Calculated properties

amorphous InGaZnO4, 19 non-hydroxyl O atoms (those within 4 Å of the defect) at an O vacancy holding two H (charge +2; as one H on metal and a hydroxyl; the missing O was bonded to 3 In and 1 Zn; nearest metals In at 1.8 Å, Zn at 2.0 Å, In at 2.4 Å, In at 2.6 Å and Ga at 3.5 Å) by r2SCAN (remark: not checked against measurements; a learned potential made the glass; includes a lasting rearrangement of the glass; without the cell's charged background, about 0.2 eV higher per unit of positive charge) -> average initial-state O 1s BE shift vs. the same atoms in the defect-free cell 0.08 eV